crystal	symmetry	theory	remark	result
Zr₃Ni₄Bi₂Sb₂	I4̄2m	r²SCAN	-	average Bader charge of Zr 1.54 e; average Bader charge of Ni -0.71 e; average Bader charge of Bi -0.38 e; average Bader charge of Sb -0.51 e
Cm₂WN₄	Fddd	r²SCAN	-	Cm-site μ_spin magnitude (incl. SO coupling) 6.20 μB
LiCrBO₃	P1̄	r²SCAN+U	-	mean atomic volume 9.8 A^3/atom
V₂OF₄	C2/c	r²SCAN+U	-	stiffness coefficient c11 234 GPa; stiffness coefficient c12 65.0 GPa; stiffness coefficient c13 56.0 GPa; stiffness coefficient c22 113 GPa; stiffness coefficient c23 63.5 GPa; stiffness coefficient c33 112 GPa
Ca2CoGa4Ge2	I4/mmm	r²SCAN	-	position of the reflectivity dip 460 nm; reflectivity at the dip wavelength 43 %
CsCr2ZrO8	P-3m1	r²SCAN+U	-	formation energy from the elements -2.33 eV atom⁻¹
SrCa3N2Br2	Pm	r²SCAN	-	strontium electric field gradient (V_zz) -1.35 ×10²¹ V/m²; Sr quadrupolar asymmetry parameter η_Q 0.84; magnitude of C_Q(Sr) 9.97 MHz; max. NQR freq. (Sr) 1.56 MHz
In3Sb5O12	I-43m	r²SCAN	-	stiffness coefficient c11 146 GPa; stiffness coefficient c12 47.4 GPa; stiffness coefficient c44 29.1 GPa
Ti₆BBi₂	P6̄2m	r²SCAN	metallic, and in good metals electrons carry most of the heat	K/G 1.72; v_l 5.25 km s⁻¹; shear wave velocity 3.00 km s⁻¹; v_m 3.34 km s⁻¹; Debye temperature θ_D 383 K; κ_L,min 0.93 W/(m K)
Ca₂Cu₄SnSb₃	P4̄m2	r²SCAN	-	abs. cross section per particle volume (small sphere in water, 400–700 nm) 12 μm²/μm³; abs. cross section per particle volume (small sphere in water, 700–1350 nm) 8.1 μm²/μm³
Sr₂FePtO₆	P2₁/c	HSE	-	theoretical band gap 0.40 eV
Ac₄AsSe₂S	P2/m	r²SCAN+rVV10	-	shortest Ac–S bond length 3.07 angstrom; shortest Ac–As bond length 3.10 angstrom; shortest Ac–Se bond length 3.17 angstrom
Ba₃Sr₂Mg₂Au₄	P3̄m1	r²SCAN+rVV10	-	real permittivity ε′ at 633 nm -10; imaginary part of the dielectric constant at a wavelength of 633 nm 9.0
ScPd4Ag	C2/m	r²SCAN	-	mean ε2 over 800–2500 nm (interband only, no Drude term) 28
orthorhombic Sr₂SiO₄	-	r²SCAN	-	electron effective mass along b 0.41 m_0; electron m* (∥ c) 0.43 m_0; electron m* (∥ a) 0.54 m_0
La₂InGe₂	P4/mbm	r²SCAN	-	product of resistivity and electron mean free path along the least favourable axis 37.7 ×10⁻¹⁶ Ω m²